First-principles data

cubic Ca₂CrH₆ in Fm3̄m, No. 225 was studied in r2SCAN, where its mean Bader atomic volume of calcium equals 13.3 Å³, its mean Bader atomic volume of chromium equals 11.2 Å³ and its mean Bader atomic volume of hydrogen equals 9.2 Å³. Within r2SCAN, tetragonal Sc₅AlSb₂ in I4/mcm, No. 140 is found to have a mean Bader atomic volume of scandium of 14.1 Å³, a mean Bader atomic volume of aluminum of 30.0 Å³ and a mean Bader atomic volume of antimony of 38.7 Å³. Within r2SCAN, monoclinic Eu₂F₅ in C2/c, No. 15 is found to have a mean Bader atomic volume of europium of 15.7 Å³ and a mean Bader atomic volume of fluorine of 14.0 Å³. orthorhombic BaAuGa₂ in Cmcm, No. 63 was studied in r2SCAN, where its mean Bader atomic volume of barium equals 28.3 Å³, its mean Bader atomic volume of gold equals 26.5 Å³ and its mean Bader atomic volume of gallium equals 22.2 Å³. Within r2SCAN, orthorhombic ZrMnFe in Imma, No. 74 is found to have a mean Bader atomic volume of zirconium of 15.0 Å³, a mean Bader atomic volume of manganese of 15.2 Å³ and a mean Bader atomic volume of iron of 15.8 Å³. orthorhombic AgTeF₅ in Pnma, No. 62 was studied in r2SCAN+rVV10, where its mean Bader atomic volume of silver equals 17.9 Å³, its mean Bader atomic volume of tellurium equals 15.1 Å³ and its mean Bader atomic volume of fluorine equals 13.2 Å³. orthorhombic CsTl₂AsO₄ in Imm2, No. 44 was studied in r2SCAN, where its mean Bader atomic volume of cesium equals 35.0 Å³, its mean Bader atomic volume of thallium equals 30.7 Å³, its mean Bader atomic volume of arsenic equals 8.2 Å³ and its mean Bader atomic volume of oxygen equals 16.9 Å³. Within r2SCAN, orthorhombic Rh₅CuAl₆ in Immm, No. 71 is found to have a mean Bader atomic volume of rhodium of 22.2 Å³, a mean Bader atomic volume of copper of 15.3 Å³ and a mean Bader atomic volume of aluminum of 5.3 Å³. monoclinic C₂₀H₈N₂S₄ in P2₁/c, No. 14 was studied in r2SCAN+rVV10, where its mean Bader atomic volume of carbon equals 10.1 Å³, its mean Bader atomic volume of hydrogen equals 6.6 Å³, its mean Bader atomic volume of nitrogen equals 15.9 Å³ and its mean Bader atomic volume of sulfur equals 25.5 Å³. monoclinic CsAcSnS₃ in P2₁/m, No. 11 was studied in r2SCAN+rVV10, where its mean Bader atomic volume of cesium equals 39.2 Å³, its mean Bader atomic volume of actinium equals 25.3 Å³, its mean Bader atomic volume of tin equals 25.0 Å³ and its mean Bader atomic volume of sulfur equals 36.9 Å³. hexagonal Y₂Ni₃Al in P6₃/mmc, No. 194 was studied in r2SCAN, where its mean Bader atomic volume of yttrium equals 15.0 Å³, its mean Bader atomic volume of nickel equals 18.4 Å³ and its mean Bader atomic volume of aluminum equals 11.8 Å³. Within r2SCAN+rVV10, SrBi3O4Cl3 in I4mm is found to have a mean Bader atomic volume of strontium of 16.3 Å³, a mean Bader atomic volume of bismuth of 19.5 Å³, a mean Bader atomic volume of oxygen of 12.9 Å³ and a mean Bader atomic volume of chlorine of 26.8 Å³. Within r2SCAN, tetragonal Bi₁₄WO₂₄ in I4/m, No. 87 is found to have a mean Bader atomic volume of bismuth of 19.4 Å³, a mean Bader atomic volume of tungsten of 16.6 Å³ and a mean Bader atomic volume of oxygen of 14.6 Å³. Within r2SCAN+U, hexagonal RbMnVO₄ in P6₃, No. 173 is found to have a mean Bader atomic volume of rubidium of 27.4 Å³, a mean Bader atomic volume of manganese of 12.7 Å³, a mean Bader atomic volume of vanadium of 7.7 Å³ and a mean Bader atomic volume of oxygen of 18.7 Å³. Na2TlHgF8 in P-1 was studied in r2SCAN, where its mean Bader atomic volume of sodium equals 8.1 Å³, its mean Bader atomic volume of thallium equals 14.7 Å³, its mean Bader atomic volume of mercury equals 15.9 Å³ and its mean Bader atomic volume of fluorine equals 14.2 Å³. tetragonal SrPtZnGa₂ in I4̄m2, No. 119 was studied in r2SCAN, where its mean Bader atomic volume of strontium equals 18.5 Å³, its mean Bader atomic volume of platinum equals 26.2 Å³, its mean Bader atomic volume of zinc equals 17.0 Å³ and its mean Bader atomic volume of gallium equals 19.1 Å³. Within r2SCAN, K4UO2(CO3)3 in C2/c is found to have a mean Bader atomic volume of potassium of 19.5 Å³, a mean Bader atomic volume of uranium of 14.2 Å³, a mean Bader atomic volume of carbon of 3.4 Å³ and a mean Bader atomic volume of oxygen of 16.4 Å³. Within r2SCAN+U, MnTiSb2O8 in Cmmm is found to have a mean Bader atomic volume of manganese of 9.4 Å³, a mean Bader atomic volume of titanium of 6.9 Å³, a mean Bader atomic volume of antimony of 9.2 Å³ and a mean Bader atomic volume of oxygen of 12.9 Å³. tetragonal La₂MgIr₃Sb₄ in P4̄m2, No. 115 was studied in r2SCAN, where its mean Bader atomic volume of lanthanum equals 22.9 Å³, its mean Bader atomic volume of magnesium equals 6.2 Å³, its mean Bader atomic volume of iridium equals 25.6 Å³ and its mean Bader atomic volume of antimony equals 24.6 Å³. triclinic Na₆VF₁₂ in P1̄, No. 2 was studied in r2SCAN, where its mean Bader atomic volume of sodium equals 8.5 Å³, its mean Bader atomic volume of vanadium equals 5.7 Å³ and its mean Bader atomic volume of fluorine equals 16.2 Å³. tetragonal Ti₂NbPd in P4/mmm, No. 123 was studied in r2SCAN, where its mean Bader atomic volume of titanium equals 11.3 Å³, its mean Bader atomic volume of niobium equals 19.9 Å³ and its mean Bader atomic volume of palladium equals 22.2 Å³. Within r2SCAN+U, monoclinic SrFeTeO₆ in C2, No. 5 is found to have a mean Bader atomic volume of strontium of 17.7 Å³, a mean Bader atomic volume of iron of 7.0 Å³, a mean Bader atomic volume of tellurium of 8.6 Å³ and a mean Bader atomic volume of oxygen of 15.1 Å³. tetragonal Ni₅GaSb in P4/mmm, No. 123 was studied in r2SCAN, where its mean Bader atomic volume of nickel equals 11.9 Å³, its mean Bader atomic volume of gallium equals 11.0 Å³ and its mean Bader atomic volume of antimony equals 19.9 Å³. Within r2SCAN, hexagonal Ti₄CuC₃ in P6₃/mmc, No. 194 is found to have a mean Bader atomic volume of titanium of 8.7 Å³, a mean Bader atomic volume of copper of 19.5 Å³ and a mean Bader atomic volume of carbon of 12.7 Å³. monoclinic InIrCl₆ in C2, No. 5 was studied in r2SCAN+rVV10, where its mean Bader atomic volume of indium equals 13.9 Å³, its mean Bader atomic volume of iridium equals 14.6 Å³ and its mean Bader atomic volume of chlorine equals 27.5 Å³. Within r2SCAN+rVV10, monoclinic K₃Y₂BiS₆ in C2/m, No. 12 is found to have a mean Bader atomic volume of potassium of 20.7 Å³, a mean Bader atomic volume of yttrium of 14.6 Å³, a mean Bader atomic volume of bismuth of 21.9 Å³ and a mean Bader atomic volume of sulfur of 33.0 Å³. Within r2SCAN, tetragonal Sr₂NiPt₃Ge₄ in P4̄m2, No. 115 is found to have a mean Bader atomic volume of strontium of 17.5 Å³, a mean Bader atomic volume of nickel of 15.7 Å³, a mean Bader atomic volume of platinum of 24.5 Å³ and a mean Bader atomic volume of germanium of 17.0 Å³. cubic ThNiSn in F4̄3m, No. 216 was studied in r2SCAN, where its mean Bader atomic volume of thorium equals 23.9 Å³, its mean Bader atomic volume of nickel equals 18.1 Å³ and its mean Bader atomic volume of tin equals 28.7 Å³. monoclinic KGaP₂S₇ in C2, No. 5 was studied in r2SCAN, where its mean Bader atomic volume of potassium equals 23.4 Å³, its mean Bader atomic volume of gallium equals 10.6 Å³, its mean Bader atomic volume of phosphorus equals 10.3 Å³ and its mean Bader atomic volume of sulfur equals 30.0 Å³. Na4CuPoO6 in C2/c was studied in r2SCAN+U, where its mean Bader atomic volume of sodium equals 8.0 Å³, its mean Bader atomic volume of copper equals 11.1 Å³, its mean Bader atomic volume of polonium equals 12.1 Å³ and its mean Bader atomic volume of oxygen equals 15.5 Å³. Within r2SCAN, orthorhombic YSc₃Rh₂ in Pmc2₁, No. 26 is found to have a mean Bader atomic volume of yttrium of 17.1 Å³, a mean Bader atomic volume of scandium of 12.8 Å³ and a mean Bader atomic volume of rhodium of 35.2 Å³. orthorhombic Mg₂ZrS₄ in Cmcm, No. 63 was studied in r2SCAN, where its mean Bader atomic volume of magnesium equals 5.5 Å³, its mean Bader atomic volume of zirconium equals 13.1 Å³ and its mean Bader atomic volume of sulfur equals 26.9 Å³.